Calculated properties

Crystal; Symmetry; Functional; Result
Au2MoPd2Te5; No. 123; r2SCAN+rVV10; magnetic moment per atom 0.21 μB per atom
Bi6NaZn; No. 12; r2SCAN; magnetic moment per atom 0.00 μB per atom
InMnTi2; No. 123; r2SCAN; ΔEf -0.20 eV per atom
Cs5Ge2TeS6; P21/c; r2SCAN; magnetic moment per atom 0.00 μB per atom